hybrid DFT (HSE06) run on ZrTiAg2Si4 [P4mm] finished: formation energy = -0.3 eV per atom
GW (G0W0@r2SCAN) run on BaSnTe2 [R-3m, No. 166] finished: computed band gap = 1.9 eV